We ran rev-vdW-DF2 on surface-bound CN on silicon-terminated NiSi2(111) and found that its net Bader charge on the adsorbate is -0.84 e, its work function change on adsorption (one adsorbate per 1.15 nm²) is 0.77 eV and its highest harmonic wavenumber of the adsorbate is 2162 cm-1.